First-principles data

cubic diamond (C), substitutional Ru dopant (Ru_C), N_defect = 1E+20 cm-3, zero defect charge / HSE06 (partly with r²SCAN force constants) + T-matrix and Boltzmann transport (remark: the same calculation in r2SCAN missed its lab check; from a small supercell, whose images affect the defect strongly) / mean phonon-defect scattering rate (4 THz): 6.3 ns⁻¹ / mean phonon-defect scattering rate (6 THz): 750 ns⁻¹ / mean phonon-defect scattering rate (8 THz): 120 ns⁻¹ / mean phonon-defect scattering rate (12 THz): 48 ns⁻¹ / mean phonon-defect scattering rate (16 THz): 93 ns⁻¹ / mean phonon-defect scattering rate (24 THz): 110 ns⁻¹
H2O on amorphous HfO2 with 6.7 OH/nm², not dissociated, surface concentration 0.84E14 cm-2 / r²SCAN+rVV10 (remark: one small patch, and a learned potential made the glass) / deformation energy of the surface: 0.42 eV / deformation energy of the adsorbate: 0.03 eV / interaction energy of the deformed adsorbate and surface: -1.41 eV / nonlocal dispersion term of the adsorption energy: -0.16 eV / zero-point energy change on adsorption: 0.13 eV / highest harmonic wavenumber of the adsorbate: 3722 cm-1
clean β-Si3N4(0001) surface, band of the torsion of CH3 bonded to C (mixed with the torsion of CH3 bonded to N; one mode per cell) at the reacting site after the step Hf(NEtMe)4 → Hf(NEtMe)3* + NEtMe*, simulation cell of 1.5 nm² / r²SCAN+rVV10 (remark: not checked against measurements; the product may have lower forms; less sure, as it couples to atoms that were held) / infrared intensity (per cell, field normal to the surface): 1.1 km/mol
Si–O bond cleavage by aqueous F⁻ in SiF3-OGe(OH)3 (a cluster model of SiGe oxide), 3 additional explicit water molecules, 1 M etchant, associative mechanism / ωB97M-V/SMD//B3LYP-D4 (remark: this method missed its lab check) / Gibbs energy of the reactant complex relative to the separated reactants (25 °C): 13.6 kJ/mol / Gibbs energy of the first intermediate relative to the separated reactants (adduct, 25 °C): -41.8 kJ/mol / Gibbs energy of the second transition state relative to the separated reactants (Si-O forms, 25 °C): -22.4 kJ/mol / Gibbs energy of the second intermediate relative to the separated reactants (adduct, 25 °C): -30.8 kJ/mol / Gibbs energy of the third transition state relative to the separated reactants (3 H transfers, 25 °C): -1.4 kJ/mol / Gibbs energy of the third intermediate relative to the separated reactants (adduct, 25 °C): -14.4 kJ/mol
TiSi2 [Fddd, #70], germanium impurity atoms dissolved, rich conditions defined by equilibrium with the elemental solids or by vacancy formation energies falling to zero, other intermetallic or compound phases disregarded / r2SCAN (remark: not checked against measurements) / equilibrium activation energy of diffusion as an interstitial, from its most stable site (Ti-rich): 3.78 eV / equilibrium activation energy of diffusion as an interstitial, from its most stable site (Si-rich): 2.98 eV
Σ5 (310)[001] symmetric tilt grain boundary in bcc W / r2SCAN / radius of the largest interstitial hole, to the nearest nucleus: 2.23 Å
CH3CNCH3 adsorbed on the Al-terminated RuAl(100) surface / rev-vdW-DF2 (remark: this method missed its lab check) / formation energy (against CH4(g), NH3(g) and H2(g)): 2.22 eV
gas-phase dissociative ionization e⁻ + TaMe4 → TaMe3⁺ + CH3 + 2 e⁻ / ωB97M-V//ωB97X-D3(BJ) (remark: not checked against measurements; a structure keeps a stray imaginary mode) / thermochemical threshold energy at 0 K: 9.28 eV